First-principles data

Compound  Symmetry  System  Functional  Remark  Result
interstitial O near the interface of Al2SiO5 on GaN(0001)  -  3.1 Å into the amorphous Al2SiO5 from interface 2, the N face, (000-1), of GaN against Al2SiO5, bonded to 1 Al + 1 O at charge +1, bonded to 1 Al + 1 Si at charge -2, Fermi level at the VBM of GaN, against O2 molecules  r2SCAN  one site in one model; the defect moves or rebonds away from this site; not checked against measurements  defect formation energy E_f for q = -1 2.09 eV
Ni2Al3  P-3m1  vacancy-mediated migration of Sb, occupying the Al lattice site, associated with a missing Al atom  optB86b-vdW on r2SCAN geometries  not checked against measurements; an upper bound; activation energies built on it missed their lab check  activation energy for migration within the (001) plane 1.32 eV; upper limit on the migration energy for diffusion in all three dimensions 1.86 eV; highest saddle-point energy for solute jumps, relative to the most stable solute–vacancy pair 1.08 eV
gaseous La(NEtMe)2(OH)⁺  -  doublet, cation of: bis(ethylmethylamido)(hydroxo)lanthanum  ωB97X-D3(BJ)  -  vibrational zero-point energy 6.302 eV
a-GaZnO (Ga:Zn = 1:2)  -  Zn atom (bonded to 4 O; 3.95 Å from the defect) at interstitial H (charge -1; as H on metal; nearest metals Zn at 1.7 Å, Zn at 1.8 Å, Zn at 2.7 Å, Zn at 3.0 Å and Zn at 3.3 Å)  HSE06 on r2SCAN geometries  such values missed their lab check; a learned potential made the glass; usually not the lowest form at this charge; includes a lasting rearrangement of the glass  ⁶⁷Zn C_Q -39.1 MHz
the gas-phase protolysis AlH(CH3)2 + CH3CH2OH → AlH(CH3CH2O)(CH3) + CH4  -  -  transition-state theory with Eckart tunneling on PBE0-D3(BJ)//ωB97X-D3(BJ)  the same calculation in ωB97M-V missed its lab check on rates; overstated, as the saddle lies below the reactants  decadic logarithm of the reaction rate constant in cm³ per molecule per second at 100 °C in the high-pressure limit -11.2; decadic logarithm of the reaction rate constant in cm³ per molecule per second at 200 °C in the high-pressure limit -11.9; decadic logarithm of the reaction rate constant in cm³ per molecule per second at 300 °C in the high-pressure limit -12.4; decadic logarithm of the reaction rate constant in cm³ per molecule per second at 400 °C in the high-pressure limit -12.7
reaction Ru(PhEt)(chd)* → Ru(cyclo[C(CH2CH2)CHCHCHCHCH])(chd)* + H* on Ru(10-15) precovered with 5.9 NH per nm²  -  1.69 nm² cell, PhEt: ethylbenzene, chd: 1,3-cyclohexadiene  harmonic transition-state theory on rev-vdW-DF2  this method missed its lab check on clean surfaces' barriers; the layer rearranges into a higher form than its reference, and a lower one may exist; the search may have missed a lower arrangement of the layer; may be too fast, as any rise to the separated fragments isn't counted  log10 of the unblocked reaction probability per gas-surface encounter at 300 °C (no blocking by the layer) 0.0
GaSb  F-43m  recoiling Sb atom, bonded to 4 Ga, 144-atom cell at 0 K, kicked along [-0.08 -1 -0.75], 33° from pointing at a bonded neighbour, on a line that passes 0.7 Å from the Sb atom 4.3 Å ahead  r2SCAN molecular dynamics  not checked against measurements  TDE for any surviving defect 16.4 eV; displacement threshold energy Ed for creating a Frenkel pair of any atom 16.4 eV
reaction AlH(iPr-amd)* → Al(iPr-amd)* + H* on Al/Cu-terminated θ-CuAl2(101)  -  iPr-amd: N,N'-diisopropylacetamidinate  r2SCAN+rVV10//rev-vdW-DF2  the same calculation in rev-vdW-DF2 missed its lab check  energy barrier for the surface reaction from the adsorbed initial state 0.20 eV
a-InGaZnO4 functionalized with OH at 6.9 groups/nm²  -  surface O atom (bonded to Zn and Ga, and to Ga of the adsorbate; 0.5 Å below the adsorbate-free surface's top heavy atom) beside intact adsorbed Ga(NMe2)3, surface coverage 0.86 nm⁻²  r2SCAN on r2SCAN+rVV10 geometries  one small patch, and a learned potential made the glass; the surface is metastable, as it has a lower form; a bond of the surface opens  ground-state QTAIM charge of O -1.28 e; final-state Bader charge of O, including the core-hole charge -0.78 e
ferroelectric orthorhombic hafnium(IV) oxide  -  N–Ti complex (N_{O}–Ti_{Hf}), q = 0, S = 1/2, 3-fold coordinated O site with a mean Hf–O distance of 2.10 Å, approximate C1 symmetry  r2SCAN on HSE06 geometries  this charge is never the stable one; the electron may be partly the host's own  total net spin on hafnium atoms -0.01 electrons; total net spin on nitrogen atoms 0.82 electrons; total net spin on oxygen atoms 0.21 electrons; total net spin on titanium atoms -0.02 electrons
zirconium(IV) oxide  P21/c  (010) cleavage, baddeleyite-type, setting with a < b < c and β = 99°, cut at an interlayer spacing of 0.08 Å, O termination on both faces  r2SCAN  not checked against measurements  rigid W_sep (both faces together, unrelaxed) 5.83 J/m2; peak tensile stress in unrelaxed cleavage 42.5 GPa; critical opening δc at peak cohesive stress 0.56 Å; unrelaxed cleavage energy per broken bond 1.23 eV
elemental silicon  Fd-3m  (310) cleavage, stepped cleavage, 10.18 × 10.18 Å surface cell, γ = 115°  PBEsol on rescaled r2SCAN geometries  not checked against measurements; may be of another magnetic state  ideal work of separation to form two relaxed surfaces in the most favorable configuration found with r2SCAN 2.99 J/m2
hafnium diboride  P6/mmm  bound F–vacancy pair, with the vacancy on the B site,, F adjacent to 3 Hf and 4 B, including the cost of creating the B vacancy, relative to gas-phase F2 and pure boron  PBEsol on rescaled r2SCAN geometries  not checked against measurements  heat of solution without zero-point correction 3.10 eV; heat of solution with the ZPE correction calculated in r2SCAN 3.16 eV
InP  F-43m  P vacancy at the P core of the perfect 60° dislocation, Burgers vector 1/2⟨110⟩, line along ⟨110⟩, glide plane (111), core structure: glide set, with a 5/7 ring and a single period, one defect per 16.7 Å of line  HSE06 on r2SCAN geometries  the same calculation in r2SCAN missed its lab check in Si; includes the potential of a charged line, which depends on the cell  dislocation binding energy of the defect with charge +1, positive if attractive 2.18 eV; dislocation binding energy of the defect with charge -1, positive if attractive 2.14 eV
Ta2C  P-3m1  Cd on Ta's site, rich limits set by the pure elements or spontaneous vacancies, ignoring other compounds  PBEsol on r2SCAN geometries  not checked against measurements  heat of solution of bulk cadmium at the Ta-rich limit 3.75 eV; heat of solution of bulk cadmium at the C-rich limit 2.75 eV
hafnium zirconate  Pc  N–W complex (N_{O}–W_{Hf}), polar orthorhombic phase, Hf and Zr in alternate (001) planes, charge -1, spin 1, on the O site with 2 Hf and 2 Zr at a mean 2.19 Å, about C1 symmetry, nucleus: Zr with 6 O at 2.11 to 2.33 Å and 1 N at 2.18 Å, 3.35 Å from the atom with the most spin  r2SCAN on HSE06 geometries  hardly checked against measurements for such a metal; the isotropic part is numerically unsure by about 3 MHz; the isotropic part lacks core polarization; in a test radical the isotropic part was over 25% off the all-electron value  isotropic ⁹¹Zr HFCC -7.02 MHz
single Zn atom adsorbed at the B step edge (triangular microfacet) of Rh(111)  -  -  RPBE  -  adsorption energy difference between the foot of the step and the terrace (step minus terrace, negative if the step is favored) -0.533 eV
Sn-doped InSb (F-43m, 4.5×10²⁰ cm⁻³, 3.12% of In sites substituted)  -  periodically repeated neutral dopants, r2SCAN+rVV10 lattice constants of the pristine host, site symmetry -43m  r2SCAN  not checked against measurements  ⟨dNN⟩ around Sn 2.853 Å; Sn off-center displacement 0.00 Å; average first-shell distance around the replaced atom in the undoped lattice 2.824 Å
the gas-phase reaction Ru(C2H5)Cp(CO)2 + Si(O)(OSiH3)2 → Ru(OSi(OSiH3)2(CH2CH3))Cp(CO)2  -  second reactant: a molecular model of a silanone, which is an Si=O; surface modeled: silica  ωB97X-D3(BJ)  -  q_Hirshfeld(Ru) in the product 0.41 e; Hirshfeld partial charge on Si at the reaction center of the product 0.47 e
one S atom on free-standing monolayer 1H-WS2 with one S vacancy in the upper face  -  at the transition state for passing through  HSE06-D3(BJ) on r2SCAN+rVV10 geometries  bonds of the sheet break open; the guest pulls one of the sheet's atoms from its place; changing places with one of the sheet's atoms may be far easier  computed E_LUMO − E_HOMO at Γ (80 sheet atoms per periodic cell) 1.01 eV
pristine (111) facet of Ni  -  ordered monolayer of the amine C10H6F17N (R-NH2 → RNH2*, R = 1H,1H,2H,2H-perfluorodecyl), 2.75 × 10¹⁴ molecules/cm², 1 per cell  optB88-vdW on rev-vdW-DF2 geometries  not checked against measurements; noisy by about 0.05 eV  substrate work function before coating 5.38 eV
(011)-twinned MnP-type NiSi with Ni replaced by Mo at the twin boundary  -  1.51 at/nm² of solute  RPBE  not checked against measurements  lowest segregation energy relative to the same kind of site in bulk NiSi (negative if bound) -0.16 eV
Si vacancy with 2 added H atoms near the HfSiO4/Si(001) interface  -  in the silicon, 3.1 Å away from interface 1 with HfSiO4, top (001) face  TASK  one site in one model; one charge is only metastable; includes a wider rearrangement of the stack; the same calculation in HSE06 missed its lab check  trap energy ET − EV for the +2/0 transition, referenced to the Si valence band -0.43 eV; trap energy ET − EV for the +1/0 transition, referenced to the Si valence band -0.53 eV; trap energy ET − EV for the 0/-1 transition, referenced to the Si valence band 1.16 eV
w-GaN with Ca at 18.8% of the metal sites and charge-balancing vacancies at 6.25% of the N sites  -  unstressed single-domain crystal, disorder represented by a single Ga39Ca9N45 quasirandom cell  LDA  not checked against measurements; the gap is narrow, which makes responses unsure  C11 236 GPa; C12 107 GPa; C13 87 GPa; C33 240 GPa; C44 63 GPa
zinc-blende gallium monophosphide  F-43m  Sb substitutional on Ga, ground-state structure at each charge state q  HSE06  not checked against measurements  trap level Et − Ev (0/+) 1.44 eV; pressure coefficient of the (+1/0) transition level relative to the valence band maximum 16 meV/GPa; pressure coefficient of the depth of the (+1/0) charge transition level below the conduction band edge -36 meV/GPa
amorphous In-Ga-Zn oxide (In:Ga:Zn = 3:2:1)  -  Ga atom (bonded to 4 O; 3.88 Å from the defect) at interstitial H (charge -1; as H on metal; nearest metals In at 1.8 Å, In at 2.2 Å, Zn at 2.8 Å, In at 3.2 Å and Ga at 3.4 Å)  LAK on r2SCAN geometries  such values missed their lab check; a learned potential made the glass; usually not the lowest form at this charge  ⁷¹Ga quadrupole coupling C_Q (eQV_zz/h) -16.0 MHz
amorphous In-Ga-Zn-O (In:Ga:Zn = 1:3:6)  -  Zn atom (neighbours O at 1.93, 2.01 and 2.04 Å; H at 1.64 Å; nearest metal Zn at 2.92 Å; 1.64 Å from the defect) at an O vacancy holding two H (charge +2; as one H on metal and a hydroxyl; the missing O was bonded to 4 Zn; nearest metals Zn at 1.8 Å, Zn at 2.1 Å, Zn at 2.7 Å, Zn at 2.9 Å and Ga at 3.5 Å)  r2SCAN  such values missed their lab check; a learned potential made the glass  ⁶⁷Zn C_Q -15.6 MHz; quadrupolar asymmetry parameter ηQ 0.38
wurtzite-phase CdS (P6_3mc) with an Ga concentration of 5.5×10²⁰ cm⁻³ (2.78% of the Cd sites)  -  ordered doping with neutral centers, lattice parameters constrained to undoped r2SCAN+rVV10 values, excluding spin-orbit coupling  LAK on r2SCAN geometries  not checked against measurements  height of the Fermi level above the conduction band bottom 0.870 eV
C  Fd-3m  Be on C's site next to a vacancy of C, charge -2, spin 1, about C3v symmetry, nucleus: C with 3 C at 1.51 to 1.53 Å and 1 Be at 1.73 Å, 2.96 Å from the atom with the most spin, mean of 3 alike  DD-PBE0 on HSE06 geometries  -  A_iso(¹³C) 17.0 MHz; dipolar ¹³C hyperfine coupling constant T (A∥ = a_iso + 2T) 3.45 MHz; spin-up minus spin-down electron count in the atom's Voronoi cell 0.055 electrons
ferroelectric lithium metatantalate  -  Rh substitutional on Li  HSE06  less sure for a partly filled d or f shell; an unsure finite-size correction; the carriers may be the host's own; a charge may not be stable; the host's gap is unsure  trap level Et − Ev (4+/5+) 0.61 eV; trap depth Ec − Et (4+/5+) 4.82 eV
MoS2 monolayer  -  one impact of a neutral 5 eV O atom, incident along the normal, aimed at a point 0.1 Å from the highest Mo atom, on a line that passes 1.77 Å from S at the top and 1.80 Å from S at the top, slab at 0 K  r2SCAN molecular dynamics  the total energy wasn't well conserved; one trajectory, not a mean  maximum S recoil energy in the slab 3.35 eV; maximum Mo recoil energy in the slab 1.23 eV
gas-phase dissociation YPhCl2 → YPhCl + Cl  -  -  ωB97M-V//ωB97X-D3(BJ)  not checked against measurements  BDE(0 K) 5.41 eV